Ti2N in P4_2/mnm, vacancy-mediated migration of Co, Ti-site substitutional–vacancy pair, vacancy also on the Ti site; RPBE on r2SCAN geometries; local magnetic moment on Co in the transition state 0.0 μB
NbC in Fm-3m, vacancy-mediated migration of Co, Nb-site substitutional–vacancy pair, vacancy also on the Nb site; optB86b-vdW on r2SCAN geometries; local magnetic moment on Co in the transition state 0.23 μB
V2N in P-31m, Co migration by the vacancy mechanism, on V's site, paired with a vacancy of V; HSE06 on r2SCAN geometries (remark: a hybrid on so coarse a k-mesh is unreliable in a metal); magnetic moment of the cobalt atom in the minimum-energy configuration 1.82 μB
NiAl in Pm-3m, Co on the Ni site; RPBE on r2SCAN geometries; magnetic moment on the Co atom 0.0 μB
Hf in P6_3/mmc, Co hopping between interstitial positions; r2SCAN; magnetic moment of the cobalt atom in the minimum-energy configuration 0.0 μB; ground-state relaxation volume 14.8 Å3; shortest Co–Hf interatomic distance in the most stable configuration 2.36 Å
TaSi2 in P6_222, Co on the Ta site; optB86b-vdW on r2SCAN geometries; magnetic moment on the Co atom 0.0 μB
Si in Fd-3m, interstitial cobalt atom at an extrinsic-type stacking fault lying in the (111) plane, charge state +1; r2SCAN; magnetic moment of Co (on the lowest site in or beside the fault) 1.62 μB; μ(Co) far from the fault 1.61 μB
Ti2AlC in P6_3/mmc, vacancy-mediated migration of Co, Al-site substitutional–vacancy pair, vacancy also on the Al site; r2SCAN; local magnetic moment on Co in the transition state 1.54 μB; transition-state relaxation volume -0.4 Å3; d_min(Co-Al) at the TS 2.51 Å; d_min(Co-Ti) at the TS 2.72 Å